(001) facet of monoclinic-phase HfO$_{2}$, fluorinated to 7.6 bridging F per nm², surface Hf atom (bonded to 4 O and 2 F, and to F of the adsorbate; 1.1 Å below the adsorbate-free surface's top heavy atom) beside intact adsorbed hexafluoroacetylacetone (enol), surface coverage 0.95 nm⁻²; r²SCAN ΔSCF on r²SCAN+rVV10 geometries (remark: its lab check passed, but had no case like this; one of several forms of this termination; the surface is metastable, as it has a lower form; at best metastable, as a reacted form is lower; less sure for a transition metal in a compound); Hf 4f7/2 BE shift from the substrate signal: 0.75 eV; initial-state part of BE(Hf 4f7/2) − BE(substrate Hf 4f7/2): 0.49 eV; screening component of the substrate-referenced hafnium 4f7/2 binding-energy shift: 0.26 eV
gas–solid reaction NiCl$_{2}$(g) + HCHO(g) -> Ni(s) + CO(g) + 2 HCl(g); rev-vdW-DF2 (remark: this method missed its lab check, putting depositions too far uphill); ZPE-uncorrected reaction energy (electronic energies only): -1.01 eV; ΔG$_{rxn}$ (200 °C, each gas at 1 bar): -1.64 eV; ΔG$_{rxn}$ (300 °C, each gas at 1 bar): -1.74 eV; ΔG$_{rxn}$ (400 °C, each gas at 1 bar): -1.84 eV
amorphous In-Zn oxide (In:Zn = 1:3), O atom (bonded to 4 Zn; 3.94 Å from the defect) at an O vacancy (charge +2; the missing O was bonded to 4 Zn; nearest metals Zn at 2.2 Å, Zn at 2.4 Å, Zn at 2.5 Å, Zn at 2.8 Å and Zn at 3.5 Å); LAK on r²SCAN geometries (remark: such values missed their lab check; a learned potential made the glass); oxygen-17 quadrupolar coupling C_Q: -1.71 MHz
the aqueous cleavage of the Si-N bond of Si(OH)3-NHSi(OH)3 (a cluster model of silicon nitride) by HF with H3PO4, 3 further explicit waters, etchant at 1 mol/L, its parts already together, associative path; ωB97M-V/C-PCM//B3LYP-D4 (remark: this method missed its lab check; in ωB97M-V/SMD it lies below a neighboring minimum, so is no barrier from that side); relative Gibbs free energy of TS1 (Si-F bond forming and 2 H transfers, 25 °C, separated reactants set to zero): 31.1 kJ mol⁻¹